MS0 run on In7P4Sb3 (P1), neutral V_P (site 3 of 4), 28-atom supercell, elemental reference states (remark: doubtful: it includes the strain energy of another functional's geometry) finished: formation energy = 2.28 eV
HISS run on Rb2TiCl4Br2 (I4/mmm), (101) slab, 11.7-Å-thick slab finished: computed band-gap energy = 3.75 eV
MVS run on Hf2C (R-3m) finished: near-Fermi-level density of states (DOS, window half-width ≈ 0.2 eV) = 0.569 states/eV per atom, average band velocity magnitude at EF = 4.020 10⁵ m/s
r²SCAN run on Cr5Al (Cmmm), (100) slab, 8.2-Å-thick slab (remark: doubtful) finished: near-Fermi-level density of states (DOS, window half-width ≈ 0.2 eV) = 0.683 states/eV per atom, DOS spin polarization near EF = -8.44 %, largest on-site spin moment = 3.487 μ_B